First-principles data

| Compound | Symmetry | Theory | Formation energy per atom [eV atom⁻¹] |
|---|---|---|---|
| CaAlSi | I41md | r²SCAN | -0.43 |
| LaPtSi$_2$ | Cmcm | r²SCAN | -1.10 |